| compound | symmetry | system | functional | remark | result |
|---|---|---|---|---|---|
| ScZrV2Bi2 | I4mm | on the lattice of ScZrV2Sb2 | HSE12s | - | DOS within ~0.2 eV of E_F 0.454 states/eV per atom |
| Ba₂CaO₆W | C2/m | -1% [001] uniaxial strain | r2SCAN | - | static dielectric constant ε_0 26.2 |
| F₂IK | P6₃/mmc | +3% (101̄0) biaxial strain | PBEsol | - | cell volume per atom 26.3 Å3/atom |
| AuLa₂PtZn₄ | Amm2 | - | r2SCAN | - | DOS within ~0.2 eV of E_F 0.522 states/eV per atom |
| Au₂Pt₃ | P3̄m1 | - | EAM (force field) | - | lowest zone-centre optic mode frequency (negative when imaginary) 39.50 cm-1 |
| CuNb₂OS₅ | P1 | +3% [010] uniaxial strain | HSE12s | - | DOS within ~0.2 eV of E_F 0.217 states/eV per atom; energy difference ΔE with respect to the unstrained lattice 2.988 meV atom⁻¹; uniaxial normal stress (compression negative) 1.519 GPa |
| AsNi₅Si | P4/mmm | +1% [001] uniaxial strain | r2SCAN | - | avg. transverse strain ε_T -0.430 % |
| Cd₃FeIr₂ | P4/mmm | - | HSE06 | not the ground state | E_f 0.20 eV atom⁻¹ |
| AuCsRbSb | P2₁/m | - | r2SCAN | without LO-TO splitting | highest Γ-point phonon frequency 174 cm-1 |
| CsKH2O2 | P1 | - | r2SCAN | - | cell volume per atom 16.8 Å3/atom |
| Al₂Ti₃Zn | P4/mmm | - | HSE12 | - | calculated band gap 0.00 eV |
| CuIr₂ | P3̄m1 | - | r2SCAN | - | ρ(300 K) 6.2 uOhm cm |
| Na4SeS | P4/mmm | - | PET-OMAD-S (machine-learned potential) | - | cell volume per atom 24.5 Å3/atom |
| ordered TlI₀.₅Cl₀.₅ | Amm2 | +0.5% (001) biaxial strain | r²SCAN+rVV10 | - | cell volume per atom 34.8 Å3/atom |
| RhTa | P4/mmm | - | r2SCAN | - | cell volume per atom 15.6 Å3/atom |
| FO₃SeY | P2₁/m | - | PBEsol | - | lowest zone-centre optic mode frequency (negative when imaginary) 49.62 cm-1; average high-frequency dielectric constant 3.035; directionally averaged long-wavelength refractive index 1.742 |
| Hg₂Pb₃Se₃Te₂ | Cm | cell parameters taken from Cd₃Hg₂Se₃Te₂ | GW (G0W0 from PBEsol) | - | calculated direct band gap 1.274 eV |
| S₆SnTiZr | Cm | - | r²SCAN+D3(BJ) | - | directional harmonic mean hole mass ⟨1/m_h*⟩⁻¹ 0.931 m_e; maximum zone-centre vibrational frequency of the computational cell 363.7 cm-1 |
| TiV2S4Se2 | P-3m1 | on the lattice of TiSn2S4Se2 | HSE06 | - | calculated band gap 0.00 eV |
| Ag₂SSe₃Y₂ | Cm | P = 8 GPa | r2SCAN | without LO-TO splitting | highest Γ-point phonon frequency 310 cm-1 |
| C₃HfNbTa | P3m1 | +1.2% (112̄0) biaxial strain | r2SCAN | - | ρ(300 K) 27.7 uOhm cm |
| Al₃Ga₄InSb₈ | R3m | - | SCAN+rVV10 | doubtful: it includes the strain energy of another functional's geometry | E_f -0.14 eV atom⁻¹ |
| Ca₂F₆Hg | Immm | - | PBEsol | without LO-TO splitting | highest Γ-point phonon frequency 367 cm-1 |
| CaO₂Ru₂S₄ | C2 | - | PBEsol | without LO-TO splitting | highest Γ-point phonon frequency 540 cm-1 |